Computed values

With MACE-MPA-0 (machine-learned potential), we obtain for InCuGe₂O₆ [R3] an elastic stiffness coefficient c44 of 36.96 GPa, a ν_VRH of 0.315, a longitudinal wave speed cL in a polycrystal of 5.811 km s⁻¹, a S-wave velocity of the polycrystalline material of 3.020 km s⁻¹ and a ΘD (elastic) of 449.5 K.

With SevenNet-0 (machine-learned potential), we obtain for NbIr8 [I4/mmm] an elastic stiffness coefficient c44 of 71.71 GPa, a ν_VRH of 0.407, a longitudinal wave speed cL in a polycrystal of 4.490 km s⁻¹, a S-wave velocity of the polycrystalline material of 1.776 km s⁻¹ and a ΘD (elastic) of 243.7 K.

With PET-OMat-S (machine-learned potential), we obtain for KRbCs₄As₂ [P6̄2m] an elastic stiffness coefficient c44 of 3.94 GPa, a ν_VRH of 0.384, a longitudinal wave speed cL in a polycrystal of 1.908 km s⁻¹, a S-wave velocity of the polycrystalline material of 0.828 km s⁻¹ and a ΘD (elastic) of 76.78 K.

Calculations on AlB2N2P [P3m1] with PET-MAD-S 1.6 (machine-learned potential) yield an elastic stiffness coefficient c44 of 141.6 GPa, a ν_VRH of 0.230, a theoretical Vickers hardness (Hv, empirical model) of 21.13 GPa, a longitudinal wave speed cL in a polycrystal of 11.20 km s⁻¹, a S-wave velocity of the polycrystalline material of 6.630 km s⁻¹ and a ΘD (elastic) of 1038 K.

Calculations on LaSiBi₂ [P4/mmm] (keeping the LaGeBi₂ lattice) with PET-OMat-S (machine-learned potential) yield an elastic stiffness coefficient c44 of 16.39 GPa, a ν_VRH of 0.369, a longitudinal wave speed cL in a polycrystal of 2.847 km s⁻¹, a S-wave velocity of the polycrystalline material of 1.298 km s⁻¹ and a ΘD (elastic) of 142.4 K.

With SevenNet-l3i5 (machine-learned potential), we obtain for Nb2Ni [P4/nmm] an elastic stiffness coefficient c44 of 45.71 GPa, a ν_VRH of 0.403, a longitudinal wave speed cL in a polycrystal of 5.798 km s⁻¹, a S-wave velocity of the polycrystalline material of 2.340 km s⁻¹ and a ΘD (elastic) of 312.6 K.

Calculations on Fe3InCd2 [P4/mmm] with SevenNet-l3i5 (machine-learned potential) yield an elastic stiffness coefficient c44 of 75.24 GPa, a ν_VRH of 0.355, a longitudinal wave speed cL in a polycrystal of 4.697 km s⁻¹, a S-wave velocity of the polycrystalline material of 2.227 km s⁻¹ and a ΘD (elastic) of 296.2 K.

Calculations on K₂LuCeF₈ [P4/mmm] with SevenNet-0 (machine-learned potential) yield an elastic stiffness coefficient c44 of 16.52 GPa, a ν_VRH of 0.288, a longitudinal wave speed cL in a polycrystal of 4.287 km s⁻¹, a S-wave velocity of the polycrystalline material of 2.338 km s⁻¹ and a ΘD (elastic) of 307.9 K.

Calculations on Pd₅PtAs [P4/mmm] with MACE-MPA-0 (machine-learned potential) yield an elastic stiffness coefficient c44 of 61.47 GPa, a ν_VRH of 0.350, a longitudinal wave speed cL in a polycrystal of 4.413 km s⁻¹, a S-wave velocity of the polycrystalline material of 2.122 km s⁻¹ and a ΘD (elastic) of 281.6 K.

With SevenNet-l3i5 (machine-learned potential), we obtain for Ni₂Rh₃ [R3̄m] an elastic stiffness coefficient c44 of 73.09 GPa, a ν_VRH of 0.351, a longitudinal wave speed cL in a polycrystal of 5.901 km s⁻¹, a S-wave velocity of the polycrystalline material of 2.826 km s⁻¹ and a ΘD (elastic) of 400.7 K.

Calculations on GdSH [P6̄m2] with r²SCAN yield an elastic stiffness coefficient c44 of 62.07 GPa, a maximum atom-resolved spin moment of 6.777 Bohr magnetons, a ν_VRH of 0.203, a longitudinal wave speed cL in a polycrystal of 5.290 km s⁻¹, a S-wave velocity of the polycrystalline material of 3.231 km s⁻¹ and a ΘD (elastic) of 424.4 K.

Calculations on NiPd₂Fe₄Mn [P4/mmm] with PET-OMat-S (machine-learned potential) yield an elastic stiffness coefficient c44 of 112.0 GPa, a ν_VRH of 0.288, a longitudinal wave speed cL in a polycrystal of 5.741 km s⁻¹, a S-wave velocity of the polycrystalline material of 3.133 km s⁻¹ and a ΘD (elastic) of 448.3 K.

Calculations on Cu₅Mo [P6̄2m] (keeping the MoPd₅ lattice) with SevenNet-l3i5 (machine-learned potential) yield an elastic stiffness coefficient c44 of 5.79 GPa, a ν_VRH of 0.391, a longitudinal wave speed cL in a polycrystal of 2.980 km s⁻¹, a S-wave velocity of the polycrystalline material of 1.260 km s⁻¹ and a ΘD (elastic) of 171.1 K.

Calculations on InSc₂YC [P4/mmm] with MACE-MPA-0 (machine-learned potential) yield an elastic stiffness coefficient c44 of 57.51 GPa, a ν_VRH of 0.206, a longitudinal wave speed cL in a polycrystal of 5.899 km s⁻¹, a S-wave velocity of the polycrystalline material of 3.590 km s⁻¹ and a ΘD (elastic) of 432.2 K.

Calculations on Ni₂LuMgP₂ [P3̄m1] (keeping the MgLaNi₂P₂ lattice) with SevenNet-l3i5 (machine-learned potential) yield an elastic stiffness coefficient c44 of 37.50 GPa, a ν_VRH of 0.285, a longitudinal wave speed cL in a polycrystal of 4.297 km s⁻¹, a S-wave velocity of the polycrystalline material of 2.355 km s⁻¹ and a ΘD (elastic) of 309.8 K.

Calculations on CuAuPt₄Co₂ [P4mm] with EAM (force field) yield an elastic stiffness coefficient c44 of 69.38 GPa, a ν_VRH of 0.388, a longitudinal wave speed cL in a polycrystal of 4.000 km s⁻¹, a S-wave velocity of the polycrystalline material of 1.710 km s⁻¹ and a ΘD (elastic) of 240.8 K.

Calculations on Hf3VCo4 [P4/mmm] with LDA (remark: doubtful) yield an elastic stiffness coefficient c44 of 44.80 GPa, a ν_VRH of 0.411, a longitudinal wave speed cL in a polycrystal of 4.524 km s⁻¹, a S-wave velocity of the polycrystalline material of 1.762 km s⁻¹ and a ΘD (elastic) of 248.6 K.

With SevenNet-l3i5 (machine-learned potential), we obtain for CuIr₄Sr₂Sb₃ [P4̄m2] an elastic stiffness coefficient c44 of 34.03 GPa, a ν_VRH of 0.391, a longitudinal wave speed cL in a polycrystal of 3.708 km s⁻¹, a S-wave velocity of the polycrystalline material of 1.567 km s⁻¹ and a ΘD (elastic) of 190.5 K.

Calculations on Al₂In₂NP₃ [P3m1] with GFN1-xTB (tight binding) (remark: doubtful: the cell is unstable against strain in DFT) yield an elastic stiffness coefficient c44 of 11.51 GPa, a ν_VRH of 0.377, a theoretical Vickers hardness (Hv, empirical model) of 2.803 GPa, a longitudinal wave speed cL in a polycrystal of 5.018 km s⁻¹, a S-wave velocity of the polycrystalline material of 2.232 km s⁻¹ and a ΘD (elastic) of 268.6 K.

With PET-OMat-S (machine-learned potential), we obtain for CoSmGe [P4/nmm] an elastic stiffness coefficient c44 of 32.47 GPa, a ν_VRH of 0.286, a longitudinal wave speed cL in a polycrystal of 3.797 km s⁻¹, a S-wave velocity of the polycrystalline material of 2.079 km s⁻¹ and a ΘD (elastic) of 257.5 K.

With SevenNet-l3i5 (machine-learned potential), we obtain for Mn₆N [P3̄1m] an elastic stiffness coefficient c44 of 63.03 GPa, a ν_VRH of 0.238, a longitudinal wave speed cL in a polycrystal of 5.160 km s⁻¹, a S-wave velocity of the polycrystalline material of 3.027 km s⁻¹ and a ΘD (elastic) of 456.3 K.

With SevenNet-l3i5 (machine-learned potential), we obtain for wurtzite CdO (initial space group Cmc21) an elastic stiffness coefficient c44 of 19.84 GPa, a ΔE relative to the WZ phase of 0.000 meV/atom, a ν_VRH of 0.406, a longitudinal wave speed cL in a polycrystal of 4.480 km s⁻¹, a S-wave velocity of the polycrystalline material of 1.782 km s⁻¹ and a ΘD (elastic) of 233.3 K. Experimentally, CdO (NaCl type, Fm-3m) has a Debye temperature of 255 K (298 K, diffraction, X-ray Debye-Waller factors).

Calculations on Al₃Ga₂In₂Sb₇ [R3m] with PET-MAD-S 1.6 (machine-learned potential) yield an elastic stiffness coefficient c44 of 22.02 GPa, a ν_VRH of 0.277, a theoretical Vickers hardness (Hv, empirical model) of 3.718 GPa, a longitudinal wave speed cL in a polycrystal of 3.997 km s⁻¹, a S-wave velocity of the polycrystalline material of 2.219 km s⁻¹ and a ΘD (elastic) of 234.5 K.

With r²SCAN+D3(BJ), we obtain for XeCl4 [I4/m] (at 4 GPa) an elastic stiffness coefficient c44 of 0.10 GPa.

With SevenNet-0 (machine-learned potential), we obtain for Al₂B₆N₅P₃ [P3m1] an elastic stiffness coefficient c44 of 73.37 GPa, a ν_VRH of 0.390, a longitudinal wave speed cL in a polycrystal of 9.585 km s⁻¹, a S-wave velocity of the polycrystalline material of 4.073 km s⁻¹ and a ΘD (elastic) of 654.1 K.

With PET-OMat-S (machine-learned potential), we obtain for ZnCo₂Gd₃ [P4/mmm] (keeping the Lu₃Co₂Zn lattice) an elastic stiffness coefficient c44 of 40.08 GPa, a ν_VRH of 0.323, a longitudinal wave speed cL in a polycrystal of 3.934 km s⁻¹, a S-wave velocity of the polycrystalline material of 2.010 km s⁻¹ and a ΘD (elastic) of 252.3 K.

With MACE-MPA-0 (machine-learned potential), we obtain for TlCdSbS [R3m] an elastic stiffness coefficient c44 of 11.51 GPa, a ν_VRH of 0.361, a longitudinal wave speed cL in a polycrystal of 3.036 km s⁻¹, a S-wave velocity of the polycrystalline material of 1.417 km s⁻¹ and a ΘD (elastic) of 148.8 K.

With PET-MAD-S 1.6 (machine-learned potential), we obtain for Al₁₃C₂ [R3̄m] an elastic stiffness coefficient c44 of 27.07 GPa, a ν_VRH of 0.313, a longitudinal wave speed cL in a polycrystal of 7.367 km s⁻¹, a S-wave velocity of the polycrystalline material of 3.842 km s⁻¹ and a ΘD (elastic) of 465.4 K.

With Stillinger-Weber (force field), we obtain for Hg2Zn2S3Te [R3m] an elastic stiffness coefficient c44 of 19.18 GPa, a ν_VRH of 0.376, a longitudinal wave speed cL in a polycrystal of 4.257 km s⁻¹, a S-wave velocity of the polycrystalline material of 1.897 km s⁻¹ and a ΘD (elastic) of 220.9 K.

Calculations on Ga₂In₄P₃As₃ [P3m1] with GAM yield an elastic stiffness coefficient c44 of 29.39 GPa, a ν_VRH of 0.236, a theoretical Vickers hardness (Hv, empirical model) of 4.913 GPa, a longitudinal wave speed cL in a polycrystal of 4.445 km s⁻¹, a S-wave velocity of the polycrystalline material of 2.614 km s⁻¹ and a ΘD (elastic) of 288.8 K.

Calculations on V₂TaZrO₆ [R3] with MACE-MPA-0 (machine-learned potential) yield an elastic stiffness coefficient c44 of 66.05 GPa, a ν_VRH of 0.369, a longitudinal wave speed cL in a polycrystal of 6.119 km s⁻¹, a S-wave velocity of the polycrystalline material of 2.785 km s⁻¹ and a ΘD (elastic) of 407.9 K.

With SevenNet-0 (machine-learned potential), we obtain for ordered Ga₀.₁₂₅Sc₀.₈₇₅N [R3̄m] an elastic stiffness coefficient c44 of 97.25 GPa, a ν_VRH of 0.277, a longitudinal wave speed cL in a polycrystal of 8.349 km s⁻¹, a S-wave velocity of the polycrystalline material of 4.639 km s⁻¹ and a ΘD (elastic) of 687.2 K.